Calculated properties

With AM05, we obtain for the (100) surface of Co5Cu2 (Immm) (3.7 Å film) a magnetic moment per atom of 1.28 Bohr magnetons per atom.
With SG4, we obtain for PdTi5Sb2 (I4/mcm, tetragonal) (remark: doubtful: it includes the strain energy of another functional's geometry) a formation energy of -0.56 eV atom⁻¹.
With DFT (PBEsol), we obtain for NiLi2O3(0 1 0) (C2/m, monoclinic) (12.6 Å thick film) a mean nearest-neighbor separation of 1.889 Å, a separation of the film's two opposite outermost atomic planes of 11.50 Å and a smallest interatomic separation of 1.726 Å.
Calculations on TaTi2(10-11) (P6/mmm, hexagonal) (6.8 Å thick film) with r2SCAN+SOC (remark: doubtful: the cells may differ in a second way, such as a distortion that only some of them made, so their differences needn't come from the stated change) yield a density of electronic states g(E) within roughly 0.2 eV on either side of the Fermi level of 1.864 states/eV per atom.
Calculations on a neutral Si_In center in InNb4SiC2 (P-6m2, hexagonal) (simulation box of 32 atoms) with r2SCAN+SOC yield a density of electronic states g(E) within roughly 0.4 eV on either side of the Fermi level of 0.430 states/eV per atom.
Calculations on S substituting for Te in CuInSiTe4 (I-4) (1 in 20) with PET-OMAD-S (machine-learned potential) yield a substitution energy of -0.65 eV.
With DFT (r2SCAN), we obtain for Pt2SmGe2 (P4/nmm, tetragonal) a calculated electronic band gap of 0.00 eV.
Calculations on a neutral Ge vacancy in TaGe2 (P3112) (27-atom cell) with DFT (PBEsol) yield a density of electronic states g(E) within roughly 0.4 eV on either side of the Fermi level of 0.336 states/eV per atom.
Calculations on Co substituting for Fe in Fe4Pd5 (I4/mmm) (1 in 12) with MACE-MPA-0 (machine-learned potential) (remark: doubtful: the result may have an error that comes from the set-up or the analysis) yield a substitution energy of 0.13 eV.
With DFT (r2SCAN), we obtain for the (010) surface of Cr5Al (Cmmm) (12.1 Å film) (remark: doubtful) a WF of 4.65 eV.
With DFT (LDA), we obtain for AlHg2CuSe4 (Pmn2_1, orthorhombic) (remark: doubtful: it includes the strain energy of another functional's geometry) a formation energy of -0.38 eV atom⁻¹.
Calculations on VW3Se8 (P-6m2, hexagonal) with DFT (LDA) yield a density of electronic states g(E) within roughly 0.4 eV on either side of the Fermi level of 0.203 states/eV per atom, a spin polarization near E_F of -8.41 % and a maximum site-projected spin moment of 0.791 Bohr magnetons.
Calculations on a neutral V_Te center (site 3 of 7) in Mo3WSTe7 (Cm, monoclinic) (simulation box of 24 atoms) with r2SCAN+rVV10 yield an avg. 1NN radial relaxation around the defect (+ outward, − inward) of -0.099 Å and a maximum change in position of a host atom of 0.135 Å.
With MACE-MPA-0 (machine-learned potential), we obtain for a (1 0 0) slab of yttrium tantalate (YTaO4) (Pmn2_1, orthorhombic) (5.3 Å thick film) a specific surface energy of 0.91 J m-2.
Calculations on ZrScP2(1 1 0) (P4/mmm, tetragonal) (7.9 Å thick film) with hybrid DFT (HSE06) yield a calculated electronic band gap of 0.00 eV.
With HISS, we obtain for BiInO2(10-10) (P6_3/mmc, hexagonal) (11.6 Å thick film) (remark: doubtful) a WF of 3.71 eV.